Simulation summary

InGaBAl₃N₆ [Cm] by LDA (remark: doubtful: it includes the strain energy of another functional's geometry) → alloy formation enthalpy from the P1 parent compounds InGa₂Al₃N₆ and InB₂Al₃N₆ 57.85 meV per atom